Simulation summary

one B atom adsorbed on bare NiSi(010) (Pnma, b < a and b < c)
functional: transition-state theory on rev-vdW-DF2 with r2SCAN+rVV10's prefactor
remark: the same calculation in r2SCAN+rVV10 missed its lab check on barriers; a lower route may have been missed; it lies within the top layers, so is no ordinary adatom; probably depends on the cell's size; the thin slab distorts; the surface is metastable, as it has a lower form
rate constant k_hop(25 °C) per path, easiest direction: 18 s⁻¹
rate constant k_hop(100 °C) per path, easiest direction: 4300 s⁻¹
rate constant k_hop(250 °C) per path, easiest direction: 2.2e+06 s⁻¹
rate constant k_hop(400 °C) per path, easiest direction: 6.8e+07 s⁻¹

bismuth adatom on rhodium (111)
functional: transition-state theory on PBEsol
remark: the same calculation in r2SCAN+rVV10 missed its lab check on barriers
rate constant k_hop(25 °C) per path, easiest direction: 2e+09 s⁻¹
rate constant k_hop(100 °C) per path, easiest direction: 7.3e+09 s⁻¹
rate constant k_hop(250 °C) per path, easiest direction: 3.2e+10 s⁻¹

a single Co adatom on Al(111) with Zr in a quarter of its top layer
functional: transition-state theory on RPBE with r2SCAN+rVV10's prefactor
remark: not checked against measurements; the adatom is metastable, as it's lower once it enters or rearranges the surface; functionals disagree on its spin; the added element's arrangement is assumed
rate constant k_hop(25 °C) per path, easiest direction: 4.6e+06 s⁻¹
rate constant k_hop(100 °C) per path, easiest direction: 7.7e+07 s⁻¹
rate constant k_hop(250 °C) per path, easiest direction: 1.9e+09 s⁻¹
rate constant k_hop(400 °C) per path, easiest direction: 1.2e+10 s⁻¹

isolated Ge adatom on the bare MgO(100) surface
functional: transition-state theory on HSE06//r2SCAN+rVV10 with r2SCAN+rVV10's prefactor
remark: the same calculation in r2SCAN+rVV10 missed its lab check on barriers; assumes that the spin changes freely along the path
rate constant k_hop(25 °C) per path, easiest direction: 0.35 s⁻¹
rate constant k_hop(100 °C) per path, easiest direction: 110 s⁻¹
rate constant k_hop(250 °C) per path, easiest direction: 80000 s⁻¹
rate constant k_hop(400 °C) per path, easiest direction: 3e+06 s⁻¹

single Ti atom adsorbed on Ir(111) at a biaxial strain of −1.5%
functional: transition-state theory on r2SCAN+rVV10
remark: not checked against measurements
rate constant k_hop(25 °C) per path, easiest direction: 770000 s⁻¹
rate constant k_hop(100 °C) per path, easiest direction: 1.7e+07 s⁻¹
rate constant k_hop(250 °C) per path, easiest direction: 5.7e+08 s⁻¹
rate constant k_hop(400 °C) per path, easiest direction: 4e+09 s⁻¹

isolated Ni adatom on the bare ZrN(100) surface
functional: transition-state theory on r2SCAN+rVV10
remark: this method missed its lab check on barriers; the program warned about an electronic state
rate constant k_hop(25 °C) per path, easiest direction: 0.053 s⁻¹
rate constant k_hop(100 °C) per path, easiest direction: 28 s⁻¹
rate constant k_hop(250 °C) per path, easiest direction: 35000 s⁻¹
rate constant k_hop(400 °C) per path, easiest direction: 1.9e+06 s⁻¹

Na adatom on single-layer 1T-PtS2
functional: transition-state theory on HSE06//r2SCAN+rVV10 with r2SCAN+rVV10's prefactor
remark: the same calculation in r2SCAN+rVV10 missed its lab check on barriers; the program warned about an electronic state; may depend on the cell and k-mesh
rate constant k_hop(25 °C) per path, easiest direction: 7.5e+10 s⁻¹

magnesium adatom on gold (100)
functional: transition-state theory on PBEsol with r2SCAN+rVV10's prefactor
remark: the same calculation in r2SCAN+rVV10 missed its lab check on barriers
rate constant k_hop(25 °C) per path, easiest direction: 22 s⁻¹
rate constant k_hop(100 °C) per path, easiest direction: 4400 s⁻¹
rate constant k_hop(250 °C) per path, easiest direction: 1.8e+06 s⁻¹
rate constant k_hop(400 °C) per path, easiest direction: 5.2e+07 s⁻¹